DFT results

## α-cristobalite SiO2(101) with a single-silanol density of 4.9 nm⁻², band of the antisymmetric Si-O stretch of O bonded to two Si (one mode per cell) at the reacting site before the step O-SiMe3* + InMe3 → O-InMe2* + SiMe4 (earlier: SiMe3(NMe2) binds at O-H and loses NMe2 as HNMe2), lateral cell size 1.6 nm²
PBEsol results
remark: not checked against measurements
IR intensity per cell with the field normal to the surface: 310 km/mol